{"compound": "CsK2TlCl4", "space_group": "P2/m", "system": "+1% biaxial strain in the (010) plane", "method": "HSE06 hybrid DFT", "optical absorption threshold at 10 per micron [eV]": 5.313, "optical reflectance for 589 nm light [%]": 6.730, "refractive index at 589 nm": 1.701, "Im(ñ) at 589 nm": 0.000, "refractive index at 193 nm": 2.008, "Im(ñ) at 193 nm": 0.861}
{"compound": "YbI2", "space_group": "Pnnm, #58", "system": "shear strain of +3.6% between the [001] and [100] directions", "method": "HSE06 hybrid DFT", "optical absorption threshold at 10 per micron [eV]": 5.539, "optical reflectance for 589 nm light [%]": 10.41, "refractive index at 589 nm": 1.953, "Im(ñ) at 589 nm": 0.000, "refractive index at 193 nm": 2.709, "Im(ñ) at 193 nm": 1.064}
{"compound": "Ca5Bi2O2", "space_group": "P4/mmm, #123", "method": "GW (G0W0 from HSE06)", "optical absorption threshold at 10 per micron [eV]": 2.630, "optical reflectance for 589 nm light [%]": 24.44, "refractive index at 589 nm": 2.955, "Im(ñ) at 589 nm": 0.028, "refractive index at 193 nm": 1.425, "Im(ñ) at 193 nm": 2.271}
{"compound": "ScY6GaN8", "space_group": "P3m1", "method": "revTPSS", "optical absorption threshold at 10 per micron [eV]": 2.337, "optical reflectance for 589 nm light [%]": 25.15, "refractive index at 589 nm": 2.969, "Im(ñ) at 589 nm": 0.337, "refractive index at 193 nm": 2.194, "Im(ñ) at 193 nm": 1.395}
{"compound": "triclinic Sr2MgMoO6", "method": "PBE0", "optical absorption threshold at 10 per micron [eV]": 4.845, "optical reflectance for 589 nm light [%]": 12.83, "refractive index at 589 nm": 2.116, "Im(ñ) at 589 nm": 0.000, "refractive index at 193 nm": 1.683, "Im(ñ) at 193 nm": 0.916}
{"compound": "Cu2MgSiSSe3", "space_group": "Cm", "system": "on the lattice of Cu2MnSiSSe3", "method": "HSE06 hybrid DFT", "optical absorption threshold at 10 per micron [eV]": 3.256, "optical reflectance for 589 nm light [%]": 21.34, "refractive index at 589 nm": 2.717, "Im(ñ) at 589 nm": 0.000, "refractive index at 193 nm": 2.629, "Im(ñ) at 193 nm": 1.345}
{"compound": "Kr", "space_group": "Fm-3m, #225", "measured": "Kr (solid, Fm-3m): refractive index = 1.367 (at 589 nm, 67 K)", "method": "GW (G0W0 from HSE06)", "optical absorption threshold at 10 per micron [eV]": 12.08, "optical reflectance for 589 nm light [%]": 2.382, "refractive index at 589 nm": 1.365, "Im(ñ) at 589 nm": 0.000, "refractive index at 193 nm": 1.410, "Im(ñ) at 193 nm": 0.000}
{"compound": "Na4Y2ScInS8", "space_group": "C2/m, #12", "system": "biaxially strained by +1% in the (100) plane", "method": "r2SCAN meta-GGA", "optical absorption threshold at 10 per micron [eV]": 3.023, "optical reflectance for 589 nm light [%]": 19.12, "refractive index at 589 nm": 2.552, "Im(ñ) at 589 nm": 0.064, "refractive index at 193 nm": 2.340, "Im(ñ) at 193 nm": 1.623}
{"compound": "beta-SrGeP2O8", "system": "biaxially strained by +2.4% in the (001) plane", "method": "vdW-DF2", "optical absorption threshold at 10 per micron [eV]": 4.041, "optical reflectance for 589 nm light [%]": 8.516, "refractive index at 589 nm": 1.824, "Im(ñ) at 589 nm": 0.000, "refractive index at 193 nm": 1.899, "Im(ñ) at 193 nm": 0.194}
{"compound": "Xe", "space_group": "Im-3m, #229", "measured": "Xe (solid, Fm-3m): refractive index = 1.443 (at 546.1 nm, solid at the triple point)", "method": "r²SCAN+D3(BJ)", "optical absorption threshold at 10 per micron [eV]": 7.652, "optical reflectance for 589 nm light [%]": 4.537, "refractive index at 589 nm": 1.541, "Im(ñ) at 589 nm": 0.000, "refractive index at 193 nm": 1.787, "Im(ñ) at 193 nm": 0.000}
{"compound": "Ba2SrIn3Sn3H3", "space_group": "R3", "method": "DFT (PBEsol)", "optical absorption threshold at 10 per micron [eV]": 1.274, "optical reflectance for 589 nm light [%]": 54.77, "refractive index at 589 nm": 4.790, "Im(ñ) at 589 nm": 2.972, "refractive index at 193 nm": 0.674, "Im(ñ) at 193 nm": 1.715}
{"compound": "Ca2SnSe4", "space_group": "Cmmm, #65", "method": "HSEsol", "optical absorption threshold at 10 per micron [eV]": 2.608, "optical reflectance for 589 nm light [%]": 21.24, "refractive index at 589 nm": 2.694, "Im(ñ) at 589 nm": 0.193, "refractive index at 193 nm": 2.393, "Im(ñ) at 193 nm": 2.041}
{"compound": "B20 FeSi", "system": "biaxially strained by -3% in the (110) plane", "method": "mBJ", "optical absorption threshold at 10 per micron [eV]": 0.953, "optical reflectance for 589 nm light [%]": 50.52, "refractive index at 589 nm": 4.815, "Im(ñ) at 589 nm": 2.260, "refractive index at 193 nm": 2.848, "Im(ñ) at 193 nm": 2.342}
{"compound": "O3-NaScO2", "system": "shear strain of +2.25% between the [0001] and [1-100] directions", "method": "TASK", "optical absorption threshold at 10 per micron [eV]": 5.963, "optical reflectance for 589 nm light [%]": 8.346, "refractive index at 589 nm": 1.812, "Im(ñ) at 589 nm": 0.000, "refractive index at 193 nm": 2.333, "Im(ñ) at 193 nm": 1.160}
{"compound": "TlAlPo2", "space_group": "I4/mcm, #140", "method": "r2SCAN meta-GGA", "optical absorption threshold at 10 per micron [eV]": 1.769, "optical reflectance for 589 nm light [%]": 39.48, "refractive index at 589 nm": 4.192, "Im(ñ) at 589 nm": 0.868, "refractive index at 193 nm": 1.236, "Im(ñ) at 193 nm": 2.284}
{"compound": "AlSCl", "space_group": "R3m, #160", "system": "+1.6% [11-20] uniaxial strain, lateral dimensions fixed", "method": "DD-r²SCANH", "optical absorption threshold at 10 per micron [eV]": 7.423, "optical reflectance for 589 nm light [%]": 8.936, "refractive index at 589 nm": 1.853, "Im(ñ) at 589 nm": 0.000, "refractive index at 193 nm": 2.270, "Im(ñ) at 193 nm": 0.008}
{"compound": "LiBSe2", "space_group": "I-42d, #122", "method": "r2SCAN meta-GGA", "optical absorption threshold at 10 per micron [eV]": 4.168, "optical reflectance for 589 nm light [%]": 19.86, "refractive index at 589 nm": 2.608, "Im(ñ) at 589 nm": 0.000, "refractive index at 193 nm": 2.547, "Im(ñ) at 193 nm": 2.469}
{"compound": "BaZrF6", "space_group": "Fm-3m, #225", "method": "TASK", "optical absorption threshold at 10 per micron [eV]": 9.171, "optical reflectance for 589 nm light [%]": 1.864, "refractive index at 589 nm": 1.316, "Im(ñ) at 589 nm": 0.000, "refractive index at 193 nm": 1.390, "Im(ñ) at 193 nm": 0.000}
{"compound": "GdGaO3", "space_group": "Pm-3m, #221", "method": "HSE06 hybrid DFT", "remark": "doubtful: the result may have an error that comes from the set-up or the analysis", "optical absorption threshold at 10 per micron [eV]": 6.067, "optical reflectance for 589 nm light [%]": 11.35, "refractive index at 589 nm": 2.016, "refractive index at 193 nm": 2.323, "Im(ñ) at 193 nm": 0.442}
{"compound": "hexagonal WSi2", "space_group": "P6222, #180", "system": "+2% [0001] uniaxial strain, lateral dimensions fixed", "measured": "unstrained WSi2 (C11b, I4/mmm): refractive index = 1.159 (single crystal, at 193.7 nm, in the basal plane, reflectivity and ellipsometry)", "method": "HSE06 hybrid DFT", "optical absorption threshold at 10 per micron [eV]": 1.472, "optical reflectance for 589 nm light [%]": 51.69, "refractive index at 589 nm": 5.814, "Im(ñ) at 589 nm": 1.305, "refractive index at 193 nm": 2.619, "Im(ñ) at 193 nm": 3.629}
{"compound": "TeO3", "space_group": "P-421c, #114", "method": "r2SCAN meta-GGA", "optical absorption threshold at 10 per micron [eV]": 2.055, "optical reflectance for 589 nm light [%]": 19.69, "refractive index at 589 nm": 2.480, "Im(ñ) at 589 nm": 0.493, "refractive index at 193 nm": 2.023, "Im(ñ) at 193 nm": 0.558}
{"compound": "SbN9", "space_group": "R-3, #148", "system": "P = 2 GPa", "method": "MS1", "optical absorption threshold at 10 per micron [eV]": 3.830, "optical reflectance for 589 nm light [%]": 16.50, "refractive index at 589 nm": 2.368, "Im(ñ) at 589 nm": 0.000, "refractive index at 193 nm": 1.815, "Im(ñ) at 193 nm": 2.161}
{"compound": "HfGeO4", "space_group": "Cmmm, #65", "method": "DFT (PBEsol)", "optical absorption threshold at 10 per micron [eV]": 4.854, "optical reflectance for 589 nm light [%]": 14.90, "refractive index at 589 nm": 2.257, "Im(ñ) at 589 nm": 0.020, "Im(ñ) at 193 nm": 1.409, "wavenumber of the lowest-lying optical phonon at the Brillouin zone centre (negative if imaginary) [cm-1]": 132.0}
{"compound": "Sn2MgO3", "space_group": "Pmn21, #31", "method": "HSE06 hybrid DFT", "optical absorption threshold at 10 per micron [eV]": 2.371, "optical reflectance for 589 nm light [%]": 22.25, "refractive index at 589 nm": 2.785, "Im(ñ) at 589 nm": 0.043, "refractive index at 193 nm": 1.699, "Im(ñ) at 193 nm": 0.880}